water-solvated [La(C<sub>2</sub>H<sub>5</sub>O<sub>7</sub>P<sub>2</sub>)(H<sub>2</sub>O)<sub>5</sub>] complex, distorted dodecahedral, singlet, ligand bound by 3 phosphoryl O, protonated at alcohol O and phosphoryl O; ligand, in any protonation state: 1-hydroxyethane-1,1-diphosphonate / ωB97M-V/SMD//B3LYP-D4 with no outer waters / energy of the highest occupied molecular orbital -9.272 eV / LUMO energy (may be a diffuse state) 0.370 eV / gas-to-solution transfer energy (continuum solvent model) -478.7 kJ/mol / dipole moment μ 33.92 D
water-solvated [Cu(C<sub>5</sub>H<sub>10</sub>NO<sub>2</sub>S)(H<sub>2</sub>O)<sub>2</sub>] complex, distorted tetrahedral, singlet, ligand bound by 1 amine N and 1 thioether S; ligand, in any protonation state: L-methioninate / ωB97M-V/SMD//B3LYP-D4 with no outer waters / energy of the highest occupied molecular orbital -7.956 eV / LUMO energy (may be a diffuse state) 0.618 eV / gas-to-solution transfer energy (continuum solvent model) -170.7 kJ/mol / dipole moment μ 19.48 D
water-solvated [Mg(C<sub>2</sub>H<sub>4</sub>NO<sub>2</sub>)(OH)(H<sub>2</sub>O)<sub>3</sub>] complex, octahedral, singlet, ligand bound by 1 amine N and 1 carboxyl O; ligand, in any protonation state: glycinate / ωB97M-V/SMD//B3LYP-D4 with no outer waters / energy of the highest occupied molecular orbital -9.845 eV / LUMO energy (may be a diffuse state) 0.599 eV / gas-to-solution transfer energy (continuum solvent model) -179.0 kJ/mol / dipole moment μ 9.76 D
aqueous [Hg(C2H4NO2)2(H2O)2], distorted octahedral, singlet, ligand bound by 2 amine N and 2 carboxyl O; ligand, in any protonation state: glycinate / ωB97M-V/SMD//B3LYP-D4 with no outer waters / energy of the highest occupied molecular orbital -9.654 eV / LUMO energy (may be a diffuse state) 0.469 eV / gas-to-solution transfer energy (continuum solvent model) -295.6 kJ/mol / dipole moment μ 20.37 D
water-solvated [ReO<sub>3</sub>(C<sub>4</sub>H<sub>5</sub>O<sub>6</sub>)(H<sub>2</sub>O)] complex, distorted octahedral, singlet, ligand bound by 1 alcohol O and 1 carboxyl O, protonated at alcohol O and carboxyl O ×2; ligand, in any protonation state: L-tartrate / ωB97M-V/SMD//B3LYP-D4 with no outer waters / energy of the highest occupied molecular orbital -10.582 eV / LUMO energy (may be a diffuse state) -0.485 eV / gas-to-solution transfer energy (continuum solvent model) -158.2 kJ/mol / dipole moment μ 12.84 D
aqueous [Y(C3H2O4)(OH)(H2O)4], pentagonal bipyramidal, singlet, ligand bound by 2 carboxyl O; ligand, in any protonation state: malonate / ωB97M-V/SMD//B3LYP-D4 with no outer waters / energy of the highest occupied molecular orbital -9.773 eV / LUMO energy (may be a diffuse state) 0.484 eV / gas-to-solution transfer energy (continuum solvent model) -359.4 kJ/mol / dipole moment μ 28.83 D
dication [Hf(H<sub>3</sub>SiO<sub>4</sub>)<sub>2</sub>(H<sub>2</sub>O)<sub>6</sub>]²⁺ in water, dodecahedral, singlet, ligand bound by 2 O, protonated at O ×6; ligand, in any protonation state: silicate / ωB97M-V/SMD//B3LYP-D4 with no outer waters / energy of the highest occupied molecular orbital -11.109 eV / LUMO energy (may be a diffuse state) 0.251 eV / gas-to-solution transfer energy (continuum solvent model) -1028.0 kJ/mol / electric dipole moment with respect to the center of mass 29.25 D
[Rh(C<sub>2</sub>O<sub>4</sub>)(H<sub>2</sub>O)<sub>4</sub>]+ in aqueous media, octahedral, singlet, ligand bound by 2 carboxyl O; ligand, in any protonation state: oxalate / ωB97M-V/SMD//B3LYP-D4 with no outer waters / energy of the highest occupied molecular orbital -10.214 eV / LUMO energy (may be a diffuse state) -0.214 eV / gas-to-solution transfer energy (continuum solvent model) -483.1 kJ/mol / electric dipole moment with respect to the center of mass 19.84 D
aqueous [TeO2(C2H4NO2)2(OH)]⁻, distorted octahedral, singlet, ligand bound by 2 amine N and 1 carboxyl O; ligand, in any protonation state: glycinate / ωB97M-V/SMD//B3LYP-D4 with no outer waters / energy of the highest occupied molecular orbital -9.993 eV / LUMO energy (may be a diffuse state) -0.761 eV / gas-to-solution transfer energy (continuum solvent model) -358.6 kJ/mol / electric dipole moment with respect to the center of mass 10.62 D
dication [Ru(C<sub>2</sub>H<sub>3</sub>N<sub>3</sub>)<sub>2</sub>(H<sub>2</sub>O)<sub>4</sub>]²⁺ in water, octahedral, singlet, ligand bound by 2 ring N, protonated at ring N ×2; ligand, in any protonation state: 1,2,4-triazole / ωB97M-V/SMD//B3LYP-D4 with no outer waters / energy of the highest occupied molecular orbital -8.088 eV / LUMO energy (may be a diffuse state) 0.508 eV / gas-to-solution transfer energy (continuum solvent model) -792.9 kJ/mol / electric dipole moment with respect to the center of mass 8.99 D
aqueous [Ge(C<sub>6</sub>H<sub>5</sub>O<sub>3</sub>)(OH)<sub>4</sub>]⁻ ion, octahedral, singlet, ligand bound by 1 carbonyl O and 1 phenolic O; ligand, in any protonation state: maltolate / ωB97M-V/SMD//B3LYP-D4 with no outer waters / energy of the highest occupied molecular orbital -8.396 eV / LUMO energy (may be a diffuse state) 0.539 eV / gas-to-solution transfer energy (continuum solvent model) -353.5 kJ/mol / electric dipole moment with respect to the center of mass 19.28 D
dication [Cu(C<sub>6</sub>H<sub>18</sub>N<sub>4</sub>)(H<sub>2</sub>O)]²⁺ in water, square pyramidal, doublet, ligand bound by 4 amine N; ligand, in any protonation state: triethylenetetramine / ωB97M-V/SMD//B3LYP-D4 with no outer waters / energy of the highest occupied molecular orbital -9.199 eV / LUMO energy (may be a diffuse state) -0.227 eV / gas-to-solution transfer energy (continuum solvent model) -767.5 kJ/mol / electric dipole moment with respect to the center of mass 4.38 D